C26H20N4O18Tb2 [P-1]; r2SCAN+rVV10; N 2p orbital occupancy per atom: 2.6; occupied N 2p band center relative to the valence band maximum: -6.89 eV; H 1s orbital occupancy per atom: 0.6; occupied H 1s band center relative to the valence band maximum: -5.97 eV; Tb 5d orbital occupancy per atom: 1.2; occupied Tb 5d band center relative to the valence band maximum: -3.89 eV